compound; symmetry; case; method; remark; work function Φ [eV]; measured
Ir6Zn5Ge; Cmmm; (010) surface, 6.4 Å film; r2SCAN; -; 4.97; -
HfNb4N5(100); #87; 7.0 Å film; HSE06; -; 3.07; -
Ti2Al(10-10); #189; 17.3 Å film; PBEsol; -; 3.46; -
CuGeP2; -; thin (110)-oriented layer, about 8 Å thick (on the ordered crystal's own axes); SOGGA; -; 4.95; -
BaIn; Cmcm; (001) surface, 11.0 Å film; LDA; -; 2.74; -
Mg2ZrTi; P4mm; (110) surface, 8.4 Å film; PBEsol; -; 3.63; -
La2Cu2O5; C2/m; (100) surface, 6.1 Å film; PBEsol; doubtful; 4.46; -
Sc3As2S; P-3m1; (10-10) surface, 9.8 Å film; optPBE-vdW; -; 4.09; -
AlBiS2(010); #13; 10.5 Å film; rev-vdW-DF2; -; 5.15; -
Sr2Ag(100); #62; 8.8 Å film; r²SCAN+SOC; -; 2.65; -
PtZnIn; -; thin (110)-oriented layer, about 11 Å thick, with Sn for the outermost In; LDA; -; 4.47; -
Ba2YS3(10-10); #164; 14.4 Å film; HSE06; -; 2.52; -
Cu3Ge (copper germanide); #139; (100)-oriented surface, 3.7 Å film; r2SCAN; -; 4.33; Cu3Ge (Pmmn): work function 4.47 eV (epitaxial film on sapphire, average value, Kelvin probe force microscopy)
MgSc4Al5(110); #123; 8.9 Å film; r2SCAN; -; 3.67; -
MnFe6Al5; -; thin (010)-oriented layer, about 12 Å thick ({110} on the underlying cubic axes), with Sn for the outermost Al; r2SCAN; doubtful; 4.21; -
TiTaWAl; P4mm; (110) surface, 6.9 Å film; optB88-vdW; -; 4.93; -
Zr6NO2(001); #58; 4.9 Å film; vdW-DF2; -; 3.49; -
VMo2C2(11-20); #166; 7.4 Å film; LDA; -; 4.49; -
ScZrRh2; Fm-3m; (110) surface, 4.6 Å film; PBEsol; doubtful; 3.83; -
IrGaGe2(110); #63; 10.7 Å film; BLYP; -; 3.90; -
D1a TiCu4(100); -; 11.6 Å film; OFR2; -; 4.47; -
TiNi3Al4(100); #139; 7.7 Å film; HSEsol; -; 4.48; -
Sc4SiTe3; I4/mmm; (100) surface, 11.4 Å film; HSE06; -; 3.31; -
Hf2C; Fd-3m; (110) surface, 8.1 Å film; r2SCAN; -; 3.39; -